PBE0-D3(BJ)/SMD//B3LYP-D4 with no outer waters predicts that the aqueous conversion of [Hf(C6H4O2)2(OH)2]²⁻ (distorted octahedral, singlet, ligand bound by 4 phenolic O) to [Hf(C6H4O2)(C6H5O2)(OH)3]²⁻ (octahedral, singlet, ligand bound by 3 phenolic O, protonated at phenolic O) (balanced by liquid water; ligand, in any protonation state: catecholate) (remark: not checked against measurements) has a standard Gibbs free energy change at 25 °C of 22.3 kJ mol⁻¹.
LC-ωPBE-D3(BJ)/SMD//B3LYP-D4 with no outer waters gives the aqueous conversion of [Ca(NO3)(OH)(H2O)5] (distorted pentagonal bipyramidal, singlet, ligand bound by 1 O) to [Ca(NO3)(OH)(H2O)6] (dodecahedral, singlet, ligand bound by 1 O) (balanced by liquid water; ligand, in any protonation state: nitrate) (remark: not checked against measurements) a standard Gibbs free energy change at 25 °C of 23.1 kJ mol⁻¹.
ωB97M-V/SMD//B3LYP-D4 with no outer waters gives the aqueous conversion of [Sr(C2HO4)(H2O)6]⁺ (dodecahedral, singlet, ligand bound by 2 carboxyl O, protonated at carboxyl O) to [Sr(C2HO4)(H2O)5]⁺ (pentagonal bipyramidal, singlet, ligand bound by 2 carboxyl O, protonated at carboxyl O) (balanced by liquid water; ligand, in any protonation state: oxalate) (remark: not checked against measurements) a standard Gibbs free energy change at 25 °C of 11.0 kJ mol⁻¹.
ωB97M-V/SMD//B3LYP-D4 with 12 explicit outer waters and a learned potential's vibrations gives the aqueous conversion of [In(C6H18N4)(H2O)2]³⁺ (octahedral, singlet, ligand bound by 4 amine N) to [In(C6H18N4)(H2O)3]³⁺ (capped trigonal prismatic, singlet, ligand bound by 4 amine N) (balanced by liquid water; ligand, in any protonation state: triethylenetetramine) (remark: not checked against measurements; unsure by about 10 kJ/mol) a standard Gibbs free energy change at 25 °C of 20.0 kJ mol⁻¹.
ωB97M-V/SMD//B3LYP-D4 with no outer waters gives the aqueous conversion of [Sc(SO4)(OH)(H2O)5] (pentagonal bipyramidal, singlet, ligand bound by 1 sulfuryl O) to [Sc(SO4)(OH)(H2O)4] (octahedral, singlet, ligand bound by 1 sulfuryl O) (balanced by liquid water; ligand, in any protonation state: sulfate) (remark: not checked against measurements) a standard Gibbs free energy change at 25 °C of -17.2 kJ mol⁻¹.
PBE0-D3(BJ)/SMD//B3LYP-D4 with no outer waters predicts that the aqueous conversion of [Y(C2O4)(OH)(H2O)5] (dodecahedral, singlet, ligand bound by 2 carboxyl O) to [Y(C2O4)(OH)(H2O)4] (pentagonal bipyramidal, singlet, ligand bound by 2 carboxyl O) (balanced by liquid water; ligand, in any protonation state: oxalate) (remark: not checked against measurements) has a standard Gibbs free energy change at 25 °C of -13.0 kJ mol⁻¹.
ωB97M-V/SMD//B3LYP-D4 with no outer waters gives the aqueous conversion of [Fe(C5H11NO2S)(OH)(H2O)4]²⁺ (octahedral, sextet, ligand bound by 1 carboxyl O, protonated at amine N) to [Fe(C5H10NO2S)(H2O)4]²⁺ (pentagonal bipyramidal, sextet, ligand bound by 1 amine N, 1 carboxyl O and 1 thioether S) (balanced by liquid water; ligand, in any protonation state: L-methioninate) (remark: not checked against measurements) a standard Gibbs free energy change at 25 °C of 21.5 kJ mol⁻¹.
LC-ωPBE-D3(BJ)/SMD//B3LYP-D4 with no outer waters predicts that the aqueous conversion of [Ce(C6H4NO2)(H2O)7]²⁺ (capped square antiprismatic, doublet, ligand bound by 1 carboxyl O and 1 ring N) to [Ce(C6H4NO2)(H2O)5]²⁺ (pentagonal bipyramidal, doublet, ligand bound by 1 carboxyl O and 1 ring N) (balanced by liquid water; ligand, in any protonation state: picolinate) (remark: not checked against measurements) has a standard Gibbs free energy change at 25 °C of -4.9 kJ mol⁻¹.
ωB97M-V/SMD//B3LYP-D4 with 12 explicit outer waters and a learned potential's vibrations gives the aqueous conversion of [Mg(C2H4NO2)(OH)(H2O)3] (octahedral, singlet, ligand bound by 1 amine N and 1 carboxyl O) to [Mg(C2H4NO2)(OH)(H2O)4] (octahedral, singlet, ligand bound by 1 carboxyl O) (balanced by liquid water; ligand, in any protonation state: glycinate) (remark: not checked against measurements; unsure by about 10 kJ/mol) a standard Gibbs free energy change at 25 °C of 15.0 kJ mol⁻¹.
PBE0-D3(BJ)/SMD//B3LYP-D4 with no outer waters gives the aqueous conversion of [CeF3(H2O)4] (distorted pentagonal bipyramidal, doublet) to [CeF3(H2O)3] (octahedral, doublet) (water in the balanced reaction taken as liquid) (remark: not checked against measurements) a standard Gibbs free energy change at 25 °C of -8.4 kJ mol⁻¹.
ωB97M-V/SMD//B3LYP-D4 with 12 explicit outer waters and a learned potential's vibrations predicts that the aqueous conversion of [MoO3(HPO4)]²⁻ (tetrahedral, singlet, ligand bound by 1 phosphoryl O, protonated at phosphoryl O) to [MoO2(PO4)(OH)(H2O)]²⁻ (octahedral, singlet, ligand bound by 2 phosphoryl O) (balanced by liquid water; ligand, in any protonation state: phosphate) (remark: not checked against measurements; unsure by about 10 kJ/mol) has a standard Gibbs free energy change at 25 °C of 14.0 kJ mol⁻¹.
ωB97M-V/SMD//B3LYP-D4 with no outer waters predicts that the aqueous conversion of [Cd(C6H5O2)(H2O)4]⁺ (distorted octahedral, singlet, ligand bound by 1 phenolic O and 1 phenolic OH, protonated at coordinated phenolic O) to [Cd(C6H5O2)(H2O)5]⁺ (octahedral, singlet, ligand bound by 1 phenolic O, protonated at phenolic O) (balanced by liquid water; ligand, in any protonation state: catecholate) (remark: not checked against measurements) has a standard Gibbs free energy change at 25 °C of 5.6 kJ mol⁻¹.
LC-ωPBE-D3(BJ)/SMD//B3LYP-D4 with no outer waters predicts that the aqueous conversion of [Co(C6H18N4)(H2O)2]²⁺ (octahedral, quartet, ligand bound by 4 amine N) to [Co(C6H18N4)(H2O)]²⁺ (trigonal bipyramidal, quartet, ligand bound by 4 amine N) (balanced by liquid water; ligand, in any protonation state: triethylenetetramine) (remark: not checked against measurements) has a standard Gibbs free energy change at 25 °C of -3.3 kJ mol⁻¹.
LC-ωPBE-D3(BJ)/SMD//B3LYP-D4 with no outer waters gives the aqueous conversion of [WO3(C3H4O3)]²⁻ (distorted trigonal bipyramidal, singlet, ligand bound by 1 alcohol O and 1 carboxyl O) to [WO3(C3H4O3)(H2O)]²⁻ (octahedral, singlet, ligand bound by 1 alcohol O and 1 carboxyl O) (balanced by liquid water; ligand, in any protonation state: L-lactate) (remark: not checked against measurements) a standard Gibbs free energy change at 25 °C of 24.8 kJ mol⁻¹.
r2SCAN-D4/SMD//B3LYP-D4 with no outer waters predicts that the aqueous conversion of [Co(C2H3O2)(OH)(H2O)4]⁺ (octahedral, singlet, ligand bound by 1 carboxyl O) to [Co(C2H3O2)(OH)(H2O)3]⁺ (octahedral, singlet, ligand bound by 2 carboxyl O) (balanced by liquid water; ligand, in any protonation state: acetate) (remark: not checked against measurements) has a standard Gibbs free energy change at 25 °C of 9.6 kJ mol⁻¹.
r2SCAN-D4/SMD//B3LYP-D4 with no outer waters predicts that the aqueous conversion of [Cd(C2H7NO)(OH)(H2O)4]⁺ (octahedral, singlet, ligand bound by 1 amine N, protonated at alcohol O) to [Cd(C2H7NO)(OH)(H2O)2]⁺ (square pyramidal, singlet, ligand bound by 1 alcohol OH and 1 amine N, protonated at coordinated alcohol O) (balanced by liquid water; ligand, in any protonation state: ethanolamine) (remark: not checked against measurements) has a standard Gibbs free energy change at 25 °C of -2.9 kJ mol⁻¹.
r2SCAN-D4/SMD//B3LYP-D4 with no outer waters predicts that the aqueous conversion of [Mg(C2H5O7P2)(H2O)4]⁻ (octahedral, singlet, ligand bound by 2 phosphoryl O, protonated at alcohol O and phosphoryl O) to [Mg(C2H5O7P2)(H2O)4]⁻ (octahedral, singlet, ligand bound by 1 alcohol OH and 1 phosphoryl O, protonated at coordinated alcohol O and phosphoryl O) (ligand, in any protonation state: 1-hydroxyethane-1,1-diphosphonate) (remark: not checked against measurements) has a standard Gibbs free energy change at 25 °C of 8.8 kJ mol⁻¹.
ωB97M-V/SMD//B3LYP-D4 with no outer waters predicts that the aqueous conversion of [Hf(H3SiO4)2(OH)3(H2O)]⁻ (octahedral, singlet, ligand bound by 2 O, protonated at O ×6) to [Hf(H3SiO4)2(OH)3]⁻ (trigonal bipyramidal, singlet, ligand bound by 2 O, protonated at O ×6) (balanced by liquid water; ligand, in any protonation state: silicate) (remark: not checked against measurements) has a standard Gibbs free energy change at 25 °C of 19.4 kJ mol⁻¹.
PBE0-D3(BJ)/SMD//B3LYP-D4 with no outer waters gives the aqueous conversion of [Cd(H2PO4)2(H2O)4] (octahedral, singlet, ligand bound by 2 phosphoryl O, protonated at phosphoryl O ×4) to [Cd(H2PO4)2(H2O)3] (trigonal bipyramidal, singlet, ligand bound by 2 phosphoryl O, protonated at phosphoryl O ×4) (balanced by liquid water; ligand, in any protonation state: phosphate) (remark: not checked against measurements) a standard Gibbs free energy change at 25 °C of 6.0 kJ mol⁻¹.
LC-ωPBE-D3(BJ)/SMD//B3LYP-D4 with no outer waters gives the aqueous conversion of [Mo(C4H3O6)(OH)(H2O)2] (octahedral, triplet, ligand bound by 1 alcohol O and 2 carboxyl O, protonated at alcohol O) to [Mo(C4H4O6)(OH)2(H2O)] (octahedral, triplet, ligand bound by 1 alcohol OH and 2 carboxyl O, protonated at alcohol O and coordinated alcohol O) (balanced by liquid water; ligand, in any protonation state: L-tartrate) (remark: not checked against measurements) a standard Gibbs free energy change at 25 °C of 7.2 kJ mol⁻¹.
LC-ωPBE-D3(BJ)/SMD//B3LYP-D4 with no outer waters gives the aqueous conversion of [Ce(NCS)(H2O)7]²⁺ (dodecahedral, doublet, ligand bound by 1 N) to [Ce(NCS)(H2O)6]²⁺ (capped trigonal prismatic, doublet, ligand bound by 1 N) (balanced by liquid water; ligand, in any protonation state: thiocyanate) (remark: not checked against measurements) a standard Gibbs free energy change at 25 °C of 6.4 kJ mol⁻¹.
r2SCAN-D4/SMD//B3LYP-D4 with no outer waters gives the aqueous conversion of [Ce(C10H12N2O8)(H2O)2] (distorted dodecahedral, singlet, ligand bound by 2 amine N and 4 carboxyl O) to [Ce(C10H12N2O8)(H2O)3] (tricapped trigonal prismatic, singlet, ligand bound by 2 amine N and 4 carboxyl O) (balanced by liquid water; ligand, in any protonation state: ethylenediaminetetraacetate) (remark: not checked against measurements) a standard Gibbs free energy change at 25 °C of 30.8 kJ mol⁻¹.
r2SCAN-D4/SMD//B3LYP-D4 with no outer waters gives the aqueous conversion of [CuF4(H2O)2]⁻ (octahedral, triplet) to [CuF4]⁻ (square planar, singlet) (balanced by liquid water) (remark: not checked against measurements) a standard Gibbs free energy change at 25 °C of 0.9 kJ mol⁻¹.
PBE0-D3(BJ)/SMD//B3LYP-D4 with no outer waters predicts that the aqueous conversion of [Ti(C4H4O6)(H2O)4]⁺ (octahedral, doublet, ligand bound by 1 alcohol O and 1 carboxyl O, protonated at alcohol O and carboxyl O) to [Ti(C4H4O6)(H2O)5]⁺ (pentagonal bipyramidal, doublet, ligand bound by 1 alcohol O and 1 carboxyl O, protonated at alcohol O and carboxyl O) (balanced by liquid water; ligand, in any protonation state: L-tartrate) (remark: not checked against measurements) has a standard Gibbs free energy change at 25 °C of 29.4 kJ mol⁻¹.
PBE0-D3(BJ)/SMD//B3LYP-D4 with no outer waters predicts that the aqueous conversion of [Ce(C2H3O2)2(H2O)6]²⁺ (bicapped square antiprismatic, singlet, ligand bound by 4 carboxyl O) to [Ce(C2H3O2)2(H2O)5]²⁺ (capped square antiprismatic, singlet, ligand bound by 4 carboxyl O) (balanced by liquid water; ligand, in any protonation state: acetate) (remark: not checked against measurements) has a standard Gibbs free energy change at 25 °C of -13.1 kJ mol⁻¹.
r2SCAN-D4/SMD//B3LYP-D4 with no outer waters predicts that the aqueous conversion of [Sb(C6H4O7)(H2O)2]⁻ (roughly square pyramidal, singlet, ligand bound by 1 alcohol O and 2 carboxyl O) to [Sb(C6H5O7)(OH)]⁻ (seesaw, singlet, ligand bound by 1 alcohol O and 2 carboxyl O, protonated at carboxyl O) (balanced by liquid water; ligand, in any protonation state: citrate) (remark: not checked against measurements) has a standard Gibbs free energy change at 25 °C of -6.7 kJ mol⁻¹.
ωB97M-V/SMD//B3LYP-D4 with 12 explicit outer waters and a learned potential's vibrations predicts that the aqueous conversion of [Cu(C6H12NO4)(H2O)2]⁺ (octahedral, doublet, ligand bound by 2 alcohol OH, 1 amine N and 1 carboxyl O, protonated at coordinated alcohol O ×2) to [Cu(C6H12NO4)(H2O)3]⁺ (octahedral, doublet, ligand bound by 1 alcohol OH, 1 amine N and 1 carboxyl O, protonated at alcohol O and coordinated alcohol O) (balanced by liquid water; ligand, in any protonation state: bicinate) (remark: not checked against measurements; unsure by about 10 kJ/mol) has a standard Gibbs free energy change at 25 °C of 12.0 kJ mol⁻¹.
LC-ωPBE-D3(BJ)/SMD//B3LYP-D4 with no outer waters gives the aqueous conversion of [Ca(H2SiO4)(H2O)6] (capped octahedral, singlet, ligand bound by 1 O, protonated at O ×2) to [Ca(H3SiO4)(OH)(H2O)6] (dodecahedral, singlet, ligand bound by 1 O, protonated at O ×3) (balanced by liquid water; ligand, in any protonation state: silicate) (remark: not checked against measurements) a standard Gibbs free energy change at 25 °C of 10.1 kJ mol⁻¹.
LC-ωPBE-D3(BJ)/SMD//B3LYP-D4 with no outer waters predicts that the aqueous conversion of [WO2(C2H2O3)(OH)2]²⁻ (distorted octahedral, singlet, ligand bound by 1 alcohol O and 1 carboxyl O) to [WO3(C2H2O3)]²⁻ (trigonal bipyramidal, singlet, ligand bound by 1 alcohol O and 1 carboxyl O) (balanced by liquid water; ligand, in any protonation state: glycolate) (remark: not checked against measurements) has a standard Gibbs free energy change at 25 °C of -12.4 kJ mol⁻¹.
ωB97M-V/SMD//B3LYP-D4 with no outer waters predicts that the aqueous conversion of [Fe(CH2N5)(OH)(H2O)4] (octahedral, quintet, ligand bound by 1 ring N) to [Fe(CH2N5)(OH)(H2O)2] (tetrahedral, quintet, ligand bound by 1 ring N) (balanced by liquid water; ligand, in any protonation state: 5-aminotetrazolate) (remark: not checked against measurements) has a standard Gibbs free energy change at 25 °C of 6.4 kJ mol⁻¹.
ωB97M-V/SMD//B3LYP-D4 with no outer waters predicts that the aqueous conversion of [TeF3(OH)] (seesaw, singlet) to [TeF3(OH)(H2O)2] (pentagonal pyramidal, singlet) (water in the balanced reaction taken as liquid) (remark: not checked against measurements) has a standard Gibbs free energy change at 25 °C of 23.7 kJ mol⁻¹.
ωB97M-V/SMD//B3LYP-D4 with no outer waters gives the aqueous conversion of [Sn(C6H6O7)(H2O)] (distorted seesaw, singlet, ligand bound by 1 alcohol OH and 2 carboxyl O, protonated at carboxyl O and coordinated alcohol O) to [Sn(C6H6O7)] (trigonal pyramidal, singlet, ligand bound by 1 alcohol OH and 2 carboxyl O, protonated at carboxyl O and coordinated alcohol O) (balanced by liquid water; ligand, in any protonation state: citrate) (remark: not checked against measurements) a standard Gibbs free energy change at 25 °C of 4.1 kJ mol⁻¹.